Simulation summary

Within DFT (PBEsol), the (010) surface of PtSeTe (P21/m) (7.8 Å film) is found to have a work function Φ of 5.07 eV.
Within r2SCAN meta-GGA, the (100) facet of ordered Cd$_{0.2}$Hg$_{0.8}$S$_{0.4}$Se$_{0.6}$ (I-4m2) (8.5 Å film) is found to have an ionization potential (IP) of 5.62 eV.
Pd$_{2}$Y$_{7}$S$_{2}$ (Imm2) was studied in PET-OMat-S (machine-learned potential), where its volume per atom equals 24.6 Å³/atom.
The (010) facet of PtTiGe$_{2}$ (Pmc2$_{1}$) (6.4 Å film) was studied in PET-OMat-S (machine-learned potential), where its surface energy equals 1.25 J/m2.
A neutral indium-site vacancy (V$_{\mathrm{In}}$) (12-fold site) in InCuAg$_{4}$ (Cm) (36-atom cell) was studied in r2SCAN+D3(BJ)-ATM, where its average DOS within approximately ±0.4 eV of the Fermi level equals 0.274 states/eV per atom.
A (101) film of Sc5Cu4Al (about 13 Å thick ({510} on the underlying cubic axes), with Pd for the outermost Cu) was studied in r2SCAN meta-GGA, where its average DOS within approximately ±0.2 eV of the Fermi level equals 0.645 states/eV per atom, its electron spin polarization in an energy window around E$_{F}$ equals 7.01 % and its maximum local spin moment equals 0.357 μB.
Within DFT (PBEsol), Al$_{5}$AgNi$_{4}$ (P4/mmm) (remark: without LO-TO splitting) is found to have a highest optical phonon frequency at Γ of 370 cm-1.
SnAuYCa (F-43m) was studied in mBEEF (remark: doubtful: it includes the strain energy of another functional's geometry), where its formation energy per atom equals -0.85 eV per atom.